DFT results

B2SSe in P3m1
functional: r²SCAN+rVV10
volume per atom: 15 Å³/atom

AsF6Li in Fm-3m
functional: r2SCAN meta-GGA
volume per atom: 13 Å³/atom

AlB2-type B2Nb
functional: DFT (PBE)
volume per atom: 9 Å³/atom

cobalt iron chromium oxide (CoFe2CrO6) in R3
functional: HSE06 hybrid DFT
volume per atom: 10 Å³/atom